Simulation summary

According to DFT-HSE06, Tc on Ga's site in InGaZnO4 in P2/m (Ga and Zn ordered in rows, charge +3, spin 1/2, about Cs symmetry, nucleus: Tc with 5 O at 1.76 to 2.11 Å, part of the defect and with the most spin) (remark: transition-metal guests' couplings missed their lab check; the orbital term is left out, and may be large) has an axial ⁹⁹Tc hyperfine coupling b (A∥ = a + 2b) of -127 MHz.